First-principles data

| crystal | case | functional | remark | vibrational frequency in the harmonic approximation [1/cm] |
|---|---|---|---|---|
| low-cristobalite SiO2(101) (NH2 coverage: 4.9 nm⁻²) | band of the N-H stretch of NH2 bonded to Hf and Si (the higher in wavenumber of 2 such; one mode per cell) at the reacting site after the step N-H* + HfCl4 → N-HfCl3* + HCl, slab model with a cell area of 1.6 nm² | rev-vdW-DF2 | such values missed their lab check in r2SCAN+rVV10; one of several forms of this termination; the product may have lower forms | 3410 |